{"formula": "BiP₃O₉", "sg": "P2₁/c", "xc": "r²SCAN", "field gradient Vzz (Bi) [×10²¹ V/m²]": -17.0, "field gradient's asymmetry (Bi)": 0.71, "quadrupole coupling size (Bi) [MHz]": 173, "highest NQR line (Bi) [MHz]": 27.6}
{"formula": "La3MnAl3Ge2", "sg": "P-62m", "xc": "r²SCAN", "field gradient Vzz (Ge) [×10²¹ V/m²]": -12.4, "field gradient's asymmetry (Ge)": 0.00, "quadrupole coupling size (Ge) [MHz]": 58.7, "highest NQR line (Ge) [MHz]": 9.79}
{"formula": "Cu₁₅Zn₄Ge", "sg": "P4/mmm", "xc": "r²SCAN", "field gradient Vzz (Ge) [×10²¹ V/m²]": 0.70, "field gradient's asymmetry (Ge)": 0.00, "quadrupole coupling size (Ge) [MHz]": 3.30, "highest NQR line (Ge) [MHz]": 0.550}
{"formula": "FrYbCl₃", "sg": "Pm3̄m", "xc": "r2SCAN+rVV10", "field gradient Vzz (Fr) [×10²¹ V/m²]": 0.00, "field gradient Vzz (Yb) [×10²¹ V/m²]": 0.00, "field gradient Vzz (Cl) [×10²¹ V/m²]": 3.43, "field gradient's asymmetry (Cl)": 0.00, "quadrupole coupling size (Cl) [MHz]": 6.78, "highest NQR line (Cl) [MHz]": 3.39}
{"formula": "HfZrNi", "sg": "Ima2", "xc": "r²SCAN", "field gradient Vzz (Hf) [×10²¹ V/m²]": -18.0, "field gradient's asymmetry (Hf)": 0.60, "quadrupole coupling size (Hf) [MHz]": 1464, "highest NQR line (Hf) [MHz]": 302, "field gradient Vzz (Zr) [×10²¹ V/m²]": -7.47, "field gradient's asymmetry (Zr)": 0.64}
{"formula": "CaBiFeO₅", "sg": "P2₁/c", "xc": "r2SCAN+U", "field gradient Vzz (Ca) [×10²¹ V/m²]": 4.14, "field gradient's asymmetry (Ca)": 0.87, "quadrupole coupling size (Ca) [MHz]": 4.09, "highest NQR line (Ca) [MHz]": 0.805, "field gradient Vzz (Bi) [×10²¹ V/m²]": 22.1, "field gradient's asymmetry (Bi)": 0.67}
{"formula": "RbTlSnTe₂", "sg": "C2/m", "xc": "r2SCAN+rVV10", "field gradient Vzz (Sn) [×10²¹ V/m²]": -18.5, "field gradient's asymmetry (Sn)": 0.15}
{"formula": "Ta₅Ga₂Ge", "sg": "I4/mcm", "xc": "r²SCAN", "field gradient Vzz (Ga) [×10²¹ V/m²]": 4.39, "field gradient's asymmetry (Ga)": 0.97, "quadrupole coupling size (Ga) [MHz]": 18.1, "highest NQR line (Ga) [MHz]": 10.4, "field gradient Vzz (Ge) [×10²¹ V/m²]": 3.93, "field gradient's asymmetry (Ge)": 0.00}
{"formula": "Ta₂V₄Si₃C₃", "sg": "C2/c", "xc": "r²SCAN", "field gradient Vzz (Ta) [×10²¹ V/m²]": -3.93, "field gradient's asymmetry (Ta)": 0.20, "quadrupole coupling size (Ta) [MHz]": 301, "highest NQR line (Ta) [MHz]": 64.2}
{"formula": "DyMo₆S₈ Chevrel phase", "xc": "r²SCAN", "field gradient Vzz (Mo) [×10²¹ V/m²]": 3.68, "field gradient's asymmetry (Mo)": 0.78, "quadrupole coupling size (Mo) [MHz]": 1.96, "highest NQR line (Mo) [MHz]": 0.537}
{"formula": "C₁₃H₁₃NO₂", "sg": "Cc", "xc": "r2SCAN+rVV10", "field gradient Vzz (N) [×10²¹ V/m²]": -8.91, "field gradient's asymmetry (N)": 0.08, "quadrupole coupling size (N) [MHz]": 4.40, "highest NQR line (N) [MHz]": 3.39}
{"formula": "Fr2SnBi2", "sg": "Ibam", "xc": "r2SCAN+rVV10", "field gradient Vzz (Fr) [×10²¹ V/m²]": 15.5, "field gradient's asymmetry (Fr)": 0.42, "field gradient Vzz (Sn) [×10²¹ V/m²]": -0.89, "field gradient's asymmetry (Sn)": 0.67, "field gradient Vzz (Bi) [×10²¹ V/m²]": -82.5, "field gradient's asymmetry (Bi)": 0.48}
{"formula": "Mg(NO₃)₂·6H₂O", "sg": "P2₁/c", "xc": "r2SCAN+rVV10", "field gradient Vzz (N) [×10²¹ V/m²]": -0.39, "field gradient's asymmetry (N)": 0.26, "quadrupole coupling size (N) [MHz]": 0.192, "highest NQR line (N) [MHz]": 0.157, "field gradient Vzz (Mg) [×10²¹ V/m²]": -0.25, "field gradient's asymmetry (Mg)": 0.52}
{"formula": "Pd₂Pt₄In₂B", "sg": "I4/mmm", "xc": "r²SCAN", "field gradient Vzz (Pd) [×10²¹ V/m²]": -4.03, "field gradient's asymmetry (Pd)": 0.00, "quadrupole coupling size (Pd) [MHz]": 64.3, "highest NQR line (Pd) [MHz]": 19.3, "field gradient Vzz (In) [×10²¹ V/m²]": -1.87, "field gradient's asymmetry (In)": 0.00}
{"formula": "SrPtCuSb₂", "sg": "P4/nmm", "xc": "r²SCAN", "field gradient Vzz (Sr) [×10²¹ V/m²]": 2.73, "field gradient's asymmetry (Sr)": 0.00, "quadrupole coupling size (Sr) [MHz]": 20.1, "highest NQR line (Sr) [MHz]": 3.35, "field gradient Vzz (Cu) [×10²¹ V/m²]": -0.84, "field gradient's asymmetry (Cu)": 0.00}
{"formula": "CuZnW2O8", "sg": "P1", "xc": "r2SCAN+U", "field gradient Vzz (Cu) [×10²¹ V/m²]": -21.8, "field gradient's asymmetry (Cu)": 0.11, "quadrupole coupling size (Cu) [MHz]": 116, "highest NQR line (Cu) [MHz]": 58.1, "field gradient Vzz (Zn) [×10²¹ V/m²]": 3.91, "field gradient's asymmetry (Zn)": 0.35}